* trigonal ordered GaAs$_{0.875}$P$_{0.125}$ [P3m1], (0001) plane strained biaxially by -2.4%, remaining dimensions unchanged: DFT-PBEsol lowest zone-center optical phonon frequency (negative if imaginary) 29.97 cm^-1
* monoclinic MgSc$_{2}$GeO$_{6}$ [P2$_{1}$/c]: DFT-r2SCAN lowest zone-center optical phonon frequency (negative if imaginary) 115.8 cm^-1, mean electronic dielectric constant ε$_{∞}$ 4.225, isotropically averaged refractive index n(λ → ∞) 2.055
* 1T-SnSe$_{2}$, uniaxial strain ε = +0.75% along [11$\bar{2}$0]: PBE+D3(BJ) lowest zone-center optical phonon frequency (negative if imaginary) 123.3 cm^-1
* orthorhombic Hg$_{2}$MgSTe$_{2}$ [Imm2]: DFT-PBEsol lowest zone-center optical phonon frequency (negative if imaginary) 13.91 cm^-1